Simulation summary

compound & space group & system & theory & net magnetic moment [μB/atom] \\
\hline
orthorhombic AlVAs$_2$I$_2$ & Amm2 & - & PBE+D3(BJ) & 0.00 \\
rhombohedral Mn$_2$PBr & R3m & at 6 GPa & DFT (r2SCAN) & 0.40 \\
tetragonal MnO (manganous oxide) & I-4m2 & - & PBE+U & 0.00 \\
tetragonal Fe$_2$Co$_5$Ni & P4/mmm & - & DFT (r2SCAN) & 1.89 \\
tetragonal EuCu$_4$Ga$_2$ & I4/mcm & - & PBE+U & 1.02 \\
hexagonal MnTe (manganese monotelluride) & P6$_3$/mmc & [11-20], [0001] shear strain component = +2.25% & DFT (PBE) & 0.00 \\
rhombohedral CdNiO$_2$ & R-3m & (0001) in-plane biaxial strain of +2.4% & DFT (r2SCAN) & 0.00 \\
orthorhombic Ba$_2$Ni$_3$As$_2$P$_2$ & Ibam & - & DFT (PBE) & 0.00 \\
WTi3O8 & C2/m & +1% biaxial strain in the (001) plane & DFT (r2SCAN) & 0.17 \\
B2 ErZn & Pm-3m & - & revPBE & 1.19 \\
trigonal Rb$_2$Ni$_2$Ge$_2$O$_7$ & P-31m & - & DFT (r2SCAN) & 0.00 \\
orthorhombic CoNiCu & Imm2 & (100) in-plane biaxial strain of +1.5% & DFT (PBE) & 0.77 \\